1. tetragonal Mo6PtNi in P4/mmm, neutral molybdenum-on-platinum antisite defect, 32 atoms/cell: DFT (r2SCAN) average outward relaxation of the first-neighbor shell around the defect 0.018 Å, maximum host-atom displacement 0.044 Å
2. tetragonal BaIr2BP in I4mm, gallium-on-boron substitution, 1-in-5 replacement: vdW-DF-C09 (remark: doubtful: it includes the strain energy of another functional's geometry) energy of substitution -0.09 eV
3. monoclinic Nb2Sn3S6Se4 in Cm: HISS computed band gap 0.53 eV
4. Ti6GaN, slab model of the (11-20) surface, around 12 Å in thickness, indices relative to the ordered structure's axes, outermost Ti exchanged for Hf: DFT (LDA) workfunction 3.79 eV
5. monoclinic Ti2Cr2C3 in C2/m, (110) slab, 11.3 Å slab: HSE12s workfunction 2.84 eV
6. Sc3Ru2Pt, slab model of the (101) surface, approximately 12 Å thick, {310} in cubic notation, with iron replacing the outermost ruthenium: DFT (r2SCAN) computed band gap 0.00 eV
7. FeCo2Pt, slab model of the (100) surface, about 7 Å thick, with ruthenium in place of the outermost iron: hybrid DFT (HSE06) workfunction 4.60 eV
8. Ba2GeO4 in Ama2: GAM (remark: doubtful: it includes the strain energy of another functional's geometry) ΔHf -2.22 eV per atom
9. Zr5BSn3 in P63/mcm, In substituting for Sn, 1 in 12: DFT-PBEsol density of states within about 0.4 eV of the Fermi energy 0.630 states/eV per atom
10. InAlAsSb in P3m1, neutral In-on-As antisite, 36-atom cell: hybrid DFT (HSE06) (remark: doubtful: the moment doesn't fit the electron count, so bands are partly filled on this k-mesh) computed highest occupied to lowest unoccupied eigenvalue gap 0.000 eV, net spin magnetisation per cell 1.5 μ_B, largest on-site spin moment 0.156 μ_B
11. tetragonal Zr2VAuN in P4/mmm: DFT (r2SCAN) a-axis lattice constant 4.518 Å, unit-cell edge length c 3.875 Å
12. In4GaP2As3 in C2, (100) surface, 18.7 Å film: hybrid DFT (HSE06) computed Eg^dir 1.488 eV